## bare C54-phase TiSi2(001), F atom (bonded to Ti of the surface; one of 2 alike) of reacted MoF6 (split into F4Mo (on Si and Ti) and 2 × F (on Ti)), surface coverage 0.64 nm⁻²
r2SCAN+rVV10 results
remark: the thin slab distorts; the surface is metastable, as it has a lower form; other products may be lower
F–Ti bond length to the surface: 1.79 Å
height relative to the topmost heavy atom of the surface before adsorption: 1.9 Å

## bare TiN(100), F atom (bonded to Ti of the surface) of adsorbed atomic F, coverage 0.86 per nm²
r2SCAN+rVV10 results
F–Ti bond length to the surface: 1.82 Å
height relative to the topmost heavy atom of the surface before adsorption: 2.0 Å